Computed values

Compound	System	Method	Remark	Result
a 5-atom Pt cluster on bare θ-TaN(0001), ending in Ta	lowest form found, unreacted with the surface	RPBE	the same calculation in r2SCAN+rVV10 missed its lab check	binding energy per atom against isolated adatoms (positive if bound) -0.12 eV; energy to detach one atom as an isolated adatom -0.14 eV; energy per atom relative to the bulk metal -1.55 eV; binding energy per atom against free atoms (positive if bound) 6.37 eV; energy to split into adsorbed clusters of 3 and 2 atoms -0.03 eV
Co_3/α-cristobalite SiO2(101), F coverage 4.9 per nm²	lowest form found, unreacted with the surface	rev-vdW-DF2	the same calculation in r2SCAN+rVV10 missed its lab check; rests on an intact structure that is metastable against reacting with the surface; the flat form isn't level	binding energy per atom against isolated adatoms (positive if bound) 1.94 eV; energy to detach one atom as an isolated adatom 2.94 eV; energy per atom relative to the bulk metal 3.08 eV; binding energy per atom against free atoms (positive if bound) 2.09 eV
4-atom Pt cluster on TiN(111) capped by 1 ML NH occupying the N sites of the following layer	lowest form found, unreacted with the surface	GGA-PBEsol	the same calculation in r2SCAN+rVV10 missed its lab check; rests on an intact structure that is metastable against reacting with the surface; an idealized termination	binding energy per atom against isolated adatoms (positive if bound) 1.45 eV; energy to detach one atom as an isolated adatom 2.39 eV; energy per atom relative to the bulk metal 2.31 eV; energy to split into adsorbed clusters of 2 and 2 atoms 3.16 eV
3-atom Ta cluster on Ru(0001), with a full layer of H in fcc hollows	lowest form found, including any reaction with the surface	GGA-PBEsol	the same calculation in r2SCAN+rVV10 missed its lab check; it reacts with the surface, and a lower structure may well be missing	binding energy per atom against isolated adatoms (positive if bound) 1.08 eV; energy per atom relative to the bulk metal 0.69 eV; binding energy per atom against free atoms (positive if bound) 8.24 eV
Sb2 cluster adsorbed on monolayer WS2	lowest form found, unreacted with the surface	GGA-PBEsol	the same calculation in r2SCAN+rVV10 missed its lab check	binding energy per atom against isolated adatoms (positive if bound) 1.62 eV; energy to detach one atom as an isolated adatom 3.24 eV; binding energy per atom against free atoms (positive if bound) 1.82 eV
a 2-atom Mo cluster on hydroxylated monoclinic HfO2(-111), with 2.3 terminal OH and 2.3 bridging OH per nm²	lowest form found, unreacted with the surface	HSE06+D3(BJ)//r²SCAN+rVV10	the same calculation in r2SCAN+rVV10 missed its lab check	binding energy per atom against isolated adatoms (positive if bound) 1.10 eV; energy to detach one atom as an isolated adatom 2.20 eV; binding energy per atom against free atoms (positive if bound) 2.48 eV
a 6-atom In cluster on monolayer MoS2	lowest form found, unreacted with the surface	HSE06+D3(BJ)//r²SCAN+rVV10	the same calculation in r2SCAN+rVV10 missed its lab check; a larger cell may hold a lower, longer shape; the program warned about an electronic state	binding energy per atom against isolated adatoms (positive if bound) 0.36 eV
4-atom Sb nucleus on a Cu(111) substrate	lowest form found, unreacted with the surface	RPBE	the same calculation in r2SCAN+rVV10 missed its lab check	binding energy per atom against isolated adatoms (positive if bound) 0.26 eV; energy to detach one atom as an isolated adatom 0.28 eV; binding energy per atom against free atoms (positive if bound) 2.85 eV; energy to split into adsorbed clusters of 2 and 2 atoms 0.49 eV
Au_6 cluster on the clean MgO(100) surface	lowest form found, unreacted with the surface	r²SCAN+rVV10	this method missed its lab check; a larger cell may hold a lower, longer shape	binding energy per atom against isolated adatoms (positive if bound) 1.25 eV; energy per atom relative to the bulk metal 1.22 eV; binding energy per atom against free atoms (positive if bound) 2.60 eV; energy to split into adsorbed clusters of 4 and 2 atoms 1.38 eV; energy to split into adsorbed clusters of 3 and 3 atoms 2.62 eV
a 2-atom Rh cluster on Si(111), with one H on each top Si atom	lowest form found, including any reaction with the surface	GGA-PBEsol	the same calculation in r2SCAN+rVV10 missed its lab check; it reacts with the surface, and a lower structure may well be missing	binding energy per atom against isolated adatoms (positive if bound) 0.04 eV; energy per atom relative to the bulk metal 0.88 eV; binding energy per atom against free atoms (positive if bound) 5.80 eV
Ta_5 cluster on the clean TiC(100) surface	lowest form found, unreacted with the surface	RPBE	the same calculation in r2SCAN+rVV10 missed its lab check; rests on an intact structure that is metastable against reacting with the surface	binding energy per atom against isolated adatoms (positive if bound) 0.94 eV; energy to detach one atom as an isolated adatom 0.86 eV; energy per atom relative to the bulk metal 1.52 eV; binding energy per atom against free atoms (positive if bound) 5.96 eV
a 5-atom Ti cluster on monolayer h-BN	lowest form found, unreacted with the surface	rev-vdW-DF2	the same calculation in r2SCAN+rVV10 missed its lab check	binding energy per atom against isolated adatoms (positive if bound) 2.27 eV; energy to detach one atom as an isolated adatom 2.90 eV; energy per atom relative to the bulk metal 2.19 eV; binding energy per atom against free atoms (positive if bound) 3.19 eV; energy to split into adsorbed clusters of 3 and 2 atoms 3.16 eV
2-atom Ni nucleus on a Rh(111) substrate	lowest form found, unreacted with the surface	RPBE	the same calculation in r2SCAN+rVV10 missed its lab check	binding energy per atom against isolated adatoms (positive if bound) 0.14 eV; energy to detach one atom as an isolated adatom 0.29 eV; energy per atom relative to the bulk metal 0.79 eV; binding energy per atom against free atoms (positive if bound) 3.34 eV
a 6-atom Bi cluster on graphene	lowest form found, unreacted with the surface	rev-vdW-DF2	the same calculation in r2SCAN+rVV10 missed its lab check	binding energy per atom against isolated adatoms (positive if bound) 2.14 eV; energy to detach one atom as an isolated adatom 2.66 eV; binding energy per atom against free atoms (positive if bound) 2.32 eV; energy to split into adsorbed clusters of 4 and 2 atoms 1.20 eV; energy to split into adsorbed clusters of 3 and 3 atoms 2.56 eV
Ir6/Ir(111)	lowest form found, unreacted with the surface	RPBE	the same calculation in r2SCAN+rVV10 missed its lab check	binding energy per atom against isolated adatoms (positive if bound) 0.87 eV; energy to detach one atom as an isolated adatom 1.51 eV; energy per atom relative to the bulk metal 0.94 eV; binding energy per atom against free atoms (positive if bound) 5.59 eV; energy to split into adsorbed clusters of 3 and 3 atoms 1.76 eV
Ti_4 cluster on the clean TaC(100) surface	lowest form found, unreacted with the surface	r²SCAN+rVV10	this method missed its lab check; its magnetic state differs between methods	binding energy per atom against isolated adatoms (positive if bound) 0.90 eV; energy to detach one atom as an isolated adatom 1.82 eV; energy per atom relative to the bulk metal 0.41 eV; binding energy per atom against free atoms (positive if bound) 4.47 eV; energy to split into adsorbed clusters of 2 and 2 atoms 1.86 eV
Ta_5 cluster on the clean GaN(10-10) surface	lowest form found, unreacted with the surface	r²SCAN+rVV10	this method missed its lab check; a larger cell may hold a lower, longer shape; rests on an intact structure that is metastable against reacting with the surface	binding energy per atom against isolated adatoms (positive if bound) 0.39 eV; energy to detach one atom as an isolated adatom 0.46 eV; energy per atom relative to the bulk metal 1.80 eV; binding energy per atom against free atoms (positive if bound) 6.51 eV; energy to split into adsorbed clusters of 3 and 2 atoms 2.25 eV
a 2-atom Bi cluster on bare α-Al2O3(0001)	lowest form found, unreacted with the surface	GGA-PBEsol	the same calculation in r2SCAN+rVV10 missed its lab check; the flat form isn't level	binding energy per atom against isolated adatoms (positive if bound) 1.10 eV; energy to detach one atom as an isolated adatom 2.20 eV; binding energy per atom against free atoms (positive if bound) 2.10 eV
4-atom Sn nucleus on a Ta(110) substrate	lowest form found, unreacted with the surface	GGA-PBEsol	the same calculation in r2SCAN+rVV10 missed its lab check	binding energy per atom against isolated adatoms (positive if bound) 0.36 eV; energy to detach one atom as an isolated adatom 0.63 eV; energy to split into adsorbed clusters of 2 and 2 atoms 0.70 eV
1T-PtSe2-monolayer-supported Ir6 cluster	lowest form found, unreacted with the surface	rev-vdW-DF2	the same calculation in r2SCAN+rVV10 missed its lab check; rests on an intact structure that is metastable against reacting with the surface; the program warned about an electronic state	binding energy per atom against isolated adatoms (positive if bound) 1.86 eV; energy to detach one atom as an isolated adatom 2.23 eV; energy per atom relative to the bulk metal 2.53 eV; binding energy per atom against free atoms (positive if bound) 5.17 eV; energy to split into adsorbed clusters of 3 and 3 atoms 3.94 eV
In6 cluster adsorbed on monolayer WSe2	lowest form found, unreacted with the surface	r²SCAN+rVV10	this method missed its lab check	binding energy per atom against isolated adatoms (positive if bound) 0.89 eV; binding energy per atom against free atoms (positive if bound) 1.80 eV; energy to split into adsorbed clusters of 4 and 2 atoms 1.63 eV; energy to split into adsorbed clusters of 3 and 3 atoms 2.28 eV
2-atom Ag cluster on bare β-Si3N4(0001)	lowest form found, unreacted with the surface	r²SCAN+rVV10	this method missed its lab check; the surface is metastable, as it has a lower form; the flat form isn't level	binding energy per atom against isolated adatoms (positive if bound) 0.08 eV; energy to detach one atom as an isolated adatom 0.16 eV; energy per atom relative to the bulk metal 0.59 eV; binding energy per atom against free atoms (positive if bound) 2.58 eV
a 3-atom Co cluster on bare RuO2(110)	lowest form found, unreacted with the surface	r²SCAN+rVV10	this method missed its lab check; rests on an intact structure that is metastable against reacting with the surface; the slab's magnetism may be an artefact	binding energy per atom against isolated adatoms (positive if bound) 0.27 eV; energy to detach one atom as an isolated adatom 0.60 eV; binding energy per atom against free atoms (positive if bound) 3.93 eV